{"formula": "Ba2MgMoO6", "sg": "Fm-3m", "case": "Dy on Ba's site", "xc": "r2SCAN with HSE06 band edges", "remark": "further charges may be stable", "non-4f unpaired-electron count for net charge +1": 0.00, "non-4f unpaired-electron count for net charge 0": 1}
{"formula": "Ho2Si4CN6", "sg": "#14", "case": "Mg on the Ho site, Wyckoff 4e, x = 0.17, y = 0.07, z = 0.91", "xc": "r2SCAN with HSE06 band edges", "remark": "further charges may be stable", "non-4f unpaired-electron count for net charge 0": 1, "non-4f unpaired-electron count for net charge -1": 0.00}
{"formula": "ordered Mg0.5Zn0.5Te", "sg": "#122", "case": "Sm on the Zn site", "xc": "r2SCAN+rVV10 with HSE06 band edges", "remark": "further charges may be stable", "non-4f unpaired-electron count for net charge +1": 0.00, "non-4f unpaired-electron count for net charge 0": 1}
{"formula": "BaZrB2O6", "sg": "#148", "case": "Er on the Ba site", "xc": "r2SCAN with HSE06 band edges", "non-4f unpaired-electron count for net charge +1": 0.00, "non-4f unpaired-electron count for net charge 0": 1, "non-4f unpaired-electron count for net charge -1": 0.00}
{"formula": "CdBeSi2P4", "sg": "#82", "case": "Dy on the Cd site", "xc": "r2SCAN with HSE06 band edges", "non-4f unpaired-electron count for net charge +1": 0.00, "non-4f unpaired-electron count for net charge 0": 1}
{"formula": "HfAgCsTe3", "sg": "#11", "case": "Tb on the Ag site", "xc": "r2SCAN+rVV10 with HSE06 band edges", "remark": "further charges may be stable", "non-4f unpaired-electron count for net charge +2": 0.00, "non-4f unpaired-electron count for net charge +1": 1}
{"formula": "DyTb2Cs3S6", "sg": "#12", "case": "Cs antisite on the Tb site", "xc": "r2SCAN+rVV10 with HSE06 band edges", "remark": "further charges may be stable", "non-4f unpaired-electron count for net charge -1": 1, "non-4f unpaired-electron count for net charge -2": 0.00}
{"formula": "ErMoO4Cl", "sg": "C2/m", "case": "Zr on Er's site", "xc": "r2SCAN with HSE06 band edges", "remark": "further charges may be stable", "non-4f unpaired-electron count for net charge +1": 0.00, "non-4f unpaired-electron count for net charge 0": 1}
{"formula": "Ga2SrAs2O7", "sg": "#155", "case": "Er on the Sr site", "xc": "r2SCAN with HSE06 band edges", "remark": "The perfect crystal gains by a distortion that a defect or a carrier set off in another calculation, so it is probably unstable at 0 K, and these numbers are for the undistorted form", "non-4f unpaired-electron count for net charge +1": 0.00, "non-4f unpaired-electron count for net charge 0": 1, "non-4f unpaired-electron count for net charge -1": 0.00}
{"formula": "tetragonal KBH4", "case": "Dy on the K site", "xc": "r2SCAN with HSE06 band edges", "non-4f unpaired-electron count for net charge +2": 0.00, "non-4f unpaired-electron count for net charge +1": 1, "non-4f unpaired-electron count for net charge 0": 2}
{"formula": "Bi2ErO4Cl", "sg": "#123", "case": "Mg on the Er site", "xc": "r2SCAN with HSE06 band edges", "non-4f unpaired-electron count for net charge +1": 0.00, "non-4f unpaired-electron count for net charge 0": 1, "non-4f unpaired-electron count for net charge -1": 0.00}
{"formula": "AgAsTeO6", "sg": "#163", "case": "Pm on the Ag site", "xc": "r2SCAN with HSE06 band edges", "remark": "further charges may be stable", "non-4f unpaired-electron count for net charge +2": 0.00, "non-4f unpaired-electron count for net charge +1": 1}
{"formula": "Ta2BaO6", "sg": "#162", "case": "Dy on the Ba site", "xc": "r2SCAN with HSE06 band edges", "non-4f unpaired-electron count for net charge +1": 0.00, "non-4f unpaired-electron count for net charge 0": 1, "non-4f unpaired-electron count for net charge -1": 0.00, "non-4f unpaired-electron count for net charge -3": 0.00}
{"formula": "KNdS2", "sg": "R-3m", "case": "Zr on Nd's site", "xc": "r2SCAN+rVV10 with HSE06 band edges", "remark": "further charges may be stable", "non-4f unpaired-electron count for net charge +1": 0.00, "non-4f unpaired-electron count for net charge 0": 1}
{"formula": "Mg4SnSe6", "sg": "Cc", "case": "Pm on Mg's site, site 4a at 0.13 0.1 0.79", "xc": "r2SCAN+rVV10 with HSE06 band edges", "non-4f unpaired-electron count for net charge +1": 0.00, "non-4f unpaired-electron count for net charge 0": 1, "non-4f unpaired-electron count for net charge -1": 0.00}
{"formula": "huntite-type NdGa3B4O12", "case": "Nd-site vacancy", "xc": "r2SCAN with HSE06 band edges", "remark": "further charges may be stable", "non-4f unpaired-electron count for net charge +1": 2, "non-4f unpaired-electron count for net charge -2": 1, "non-4f unpaired-electron count for net charge -3": 0.00}